vanadium disilicide (P6₂22), migration of the sulfur interstitial, pathway passes through substitutional S on the Si site, with the Si atom kicked out / PBEsol on rescaled r2SCAN geometries (remark: not checked against measurements; an unconverged hop may be higher; reaching this path from the most stable site may cost more; by separate channels that join only at a higher energy) / activation energy for migration in the (001) plane neglecting zero-point energy 0.42 eV / migration energy Em within the (001) plane including r2SCAN ZPE 0.41 eV
ditantalum carbide (P-3m1), migration of the nitrogen interstitial / RPBE on rescaled r2SCAN geometries (remark: not checked against measurements) / activation energy for migration in the (001) plane neglecting zero-point energy 2.33 eV / migration energy Em within the (001) plane including r2SCAN ZPE 2.32 eV
niobium diboride (P6/mmm), migration of the hydrogen interstitial / r²SCAN (remark: not checked against measurements; the real crystal is probably full of vacancies, unlike this ideal one) / activation energy for migration in the (001) plane neglecting zero-point energy 0.38 eV / (001) in-plane migration barrier with zero-point correction 0.36 eV
IrSi (Pnma), P migration by the interstitial mechanism, at rest P takes a site of Si and pushes that atom out / PBEsol on rescaled r2SCAN geometries (remark: not checked against measurements; the lowest interstitial has a host atom off its site, which may take a high barrier to reach; in the undisturbed crystal it would dissolve less, bind to vacancies more strongly and perhaps move faster; one hop wasn't confirmed by a DFT saddle, so a barrier may be higher) / activation energy for migration in the (001) plane neglecting zero-point energy 1.46 eV / migration energy Em within the (001) plane including r2SCAN ZPE 1.45 eV
divanadium nitride (P-31m), migration of the fluorine interstitial / PBEsol on rescaled r2SCAN geometries (remark: not checked against measurements; reaching this path from the most stable site may cost more) / activation energy for migration in the (001) plane neglecting zero-point energy 0.42 eV / migration energy Em within the (001) plane including r2SCAN ZPE 0.42 eV
tantalum heminitride (P-31m), migration of the bromine interstitial / RPBE on rescaled r2SCAN geometries (remark: not checked against measurements; the lowest interstitial has a host atom off its site, which may take a high barrier to reach; in the undisturbed crystal it would dissolve less, bind to vacancies more strongly and perhaps move faster; the small cell strains the interstitial, raising its energy; the small cell strains the saddle, raising its energy; reaching this path from the most stable site may cost more) / activation energy for migration in the (001) plane neglecting zero-point energy 0.58 eV / migration energy Em within the (001) plane including r2SCAN ZPE 0.57 eV